DFT results

| crystal | case | theory | remark | ¹⁷O QCC (C_Q) [MHz] |
|---|---|---|---|---|
| a-InGaZnO4 model prepared by cooling at 270 K/ps | O atom (bonded to 1 Ga and 2 Zn at 1.78 to 1.92 Å), defect-free, quenched sample 1 | HSE06 on r²SCAN geometries | such values missed their lab check; a learned potential made the glass | -5.13 |